Simulation summary

otherwise unpassivated Si(001)-2×1 surface, band of the Ge-H stretch of GeH bonded to three Si (one mode per cell) at the reacting site before the step Cl* + H* → HCl(g) (at neighbouring atoms of two dimers in one row (Ge-Cl and Ge-H)), cell area 2.4 nm²; r2SCAN+rVV10 (remark: not checked against measurements; this method's intensities are noisy on Si and Ge, and weak ones by twofold or more); infrared band strength per cell for out-of-plane polarisation: 15 km/mol